| compound | symmetry | system | functional | thermopower at 300 K for a doping level of 1e+18 cm⁻³ [uV/K] | thermopower at 300 K for a doping level of 1e+19 cm⁻³ [uV/K] | thermopower at 300 K for a doping level of 1e+20 cm⁻³ [uV/K] |
|---|---|---|---|---|---|---|
| Ag<sub>2</sub>GeSeS<sub>2</sub> | No. 36 | conduction electrons | HSE06 + spin-orbit coupling | -275 | -108 | -30 |